DFT results

Crystal; Case; Theory; Initial length of the F–Si bond to the surface [angstrom]; QTAIM charge of the kicked F atom prior to the kick [e]
initially bare Si(100), with buckled dimers (p(2×2)), then modified (added HF: 0.8 per nm²); recoil ejection of F from the surface, kick along the outward normal to the F atom, which has 1 F-Si bond to the surface and is outermost, 1.18 nm² cell at 0 K; r²SCAN; 1.62; -0.86